Computed values

Ca2PtH4 [I4/mmm] by DFT (r2SCAN) => density 5.48 g/cm³, energy above competing phases 0 meV/atom